| formula | symmetry | system | theory | result |
|---|---|---|---|---|
| tetragonal Al6La | P4/nbm | Ba_La, on 1 of 4 sublattice sites | r²SCAN | substitution energy 1.50 eV |
| orthorhombic Al8Co4NiPt2Ti | Imm2 | - | vdW-DF-C09 | density of states within about 0.4 eV of the Fermi level 0.530 states/eV per atom; energy of mixing from Co2PtNiAl4 and Co2PtTiAl4 in the Amm2 structure 1.708 meV/atom |